DFT results

We ran PBEsol on an isolated Ru adatom at the A-type step (square microfacet) of Ru(0001), with every third edge site occupied by Ge (remark: functionals disagree on its spin; the added element's arrangement is assumed) and found that its first-neighbor distance to Ru at the foot of the step is 2.45 angstrom, its QTAIM charge at the foot of the step is -0.03 e and its absolute Hirshfeld spin moment at the foot of the step is 0.00 μ_B.